Within HSE06 hybrid DFT, HgP2 (P43212) is found to have a volume of 23.0 Å³ per atom.
Ta₅Mo intermetallic (Cmmm) was studied in r2SCAN meta-GGA, where its volume equals 17.6 Å³ per atom.
Cr₂Pd₂AgAu₃ intermetallic (Fmmm) was studied in r2SCAN meta-GGA, where its volume equals 16.2 Å³ per atom.
ZrSi₂O₆ (C2/c) was studied in HSE06 hybrid DFT, where its volume equals 12.9 Å³ per atom.
Within PET-OMat-S (machine-learned potential), TiTaWAl intermetallic (F4̄3m) is found to have a volume of 16.6 Å³ per atom.
Cs4Mg2SnSi (Amm2) was studied in B1WC, where its volume equals 43.0 Å³ per atom.
Ca₂Au₃InAl₂Ga₂ (I2₁2₁2₁) was studied in PET-OMat-S (machine-learned potential), where its volume equals 21.3 Å³ per atom.
Ag4Pt5 (I4/mmm) was studied in r2SCAN meta-GGA, where its volume equals 16.0 Å³ per atom.